DFT results

B2 CoAl (Pm-3m), (110) surface, 10.0 Å film
functional: LDA (VWN)
remark: doubtful: it includes the strain energy of another functional's geometry
γ_surf: 2.56 J m-2

TiRu2Al (P4/mmm), (110) surface, 10.7 Å film
functional: PET-OMAD-S (machine-learned potential)
γ_surf: 2.55 J m-2

orthorhombic ordered Mg0.5Zn0.5O (010) surface (Pmc21), 11.2 Å film
functional: revPBE+D3(BJ)
remark: doubtful: it includes the strain energy of another functional's geometry
γ_surf: 1.76 J m-2

tetragonal Pt3W (100) surface (I4/mmm), 3.9 Å film
functional: r2SCAN
γ_surf: 2.23 J m-2

orthorhombic perovskite MgNaF3 (001) surface, 8.0 Å film
functional: r²SCAN+rVV10
γ_surf: 0.89 J m-2

cubic GaLa3 (111) surface (Pm-3m), 14.3 Å film
functional: MACE-MPA-0 (machine-learned potential)
γ_surf: 0.70 J m-2

orthorhombic Al2CuIr (110) surface (Cmme), 4.3 Å film
functional: PBE+rVV10L
remark: doubtful: it includes the strain energy of another functional's geometry
γ_surf: 1.83 J m-2

ScInN2 (P4/mmm), (110) surface, 9.0 Å film
functional: PET-OMAD-S+D3(BJ) (machine-learned potential)
γ_surf: 1.60 J m-2

hexagonal ZnS (11-20) surface, 5.7 Å film
functional: PET-OMAD-S+D3(BJ) (machine-learned potential)
γ_surf: 0.77 J m-2

tetragonal PbCdPt (100) surface (P4/nmm), 14.2 Å film
functional: PW91
remark: doubtful: it includes the strain energy of another functional's geometry
γ_surf: 0.52 J m-2

theta-Al2O3 (001) surface, 11.0 Å film
functional: SevenNet-l3i5 (machine-learned potential)
γ_surf: 1.39 J m-2
measured: Al2O3 (phase not stated): mean surface energy = 0.905 J/m² (face)

Mg3Au (P63/mmc), (0001) surface, 12.8 Å film
functional: MACE-MPA-0 (machine-learned potential)
γ_surf: 0.79 J m-2

orthorhombic PtHfSi (010) surface (Pnma), 7.7 Å film
functional: PBE
remark: doubtful: it includes the strain energy of another functional's geometry
γ_surf: 2.30 J m-2

KFe2As2 (I4/mmm), (101) surface, 7.2 Å film
functional: PET-OMat-S (machine-learned potential)
γ_surf: 0.80 J m-2

trigonal LiSbTe2 (10-10) surface (P-3m1), 3.7 Å film
functional: PET-OMAD-S (machine-learned potential)
γ_surf: 0.41 J m-2

tetragonal Pb3STe2 (100) surface (I4/mmm), 8.9 Å film
functional: r2SCAN
remark: doubtful: it includes the strain energy of another functional's geometry
γ_surf: 0.18 J m-2

cubic Ni3Cu (111) surface (Pm-3m), 6.0 Å film
functional: MEAM (force field)
γ_surf: 1.45 J m-2

trigonal Zn3S2Se (11-20) surface (P3m1), 5.8 Å film
functional: PBE+D3
γ_surf: 0.65 J m-2

monoclinic ordered TiSi0.5Ge0.5 (010) surface (C2/m), 7.3 Å film
functional: PBEsol
remark: doubtful: it includes the strain energy of another functional's geometry
γ_surf: 1.89 J m-2

monoclinic ordered PdGe0.5Si0.5 (100) surface (P21), 4.9 Å film
functional: RPBE
remark: doubtful: it includes the strain energy of another functional's geometry
γ_surf: 0.35 J m-2

InGaSb2 (P3m1), (11-20) surface, 9.1 Å film
functional: PBEsol
remark: doubtful: it includes the strain energy of another functional's geometry
γ_surf: 0.40 J m-2

Mo2Co (I4/mcm), (101) surface, 3.7 Å film
functional: PET-OMat-S (machine-learned potential)
γ_surf: 2.80 J m-2

tetragonal CuBaTeF (100) surface (P4/nmm), 6.5 Å film
functional: LDA
γ_surf: 0.57 J m-2

orthorhombic NiPtV (010) surface (Imm2), 5.5 Å film
functional: SevenNet-0 (machine-learned potential)
γ_surf: 2.30 J m-2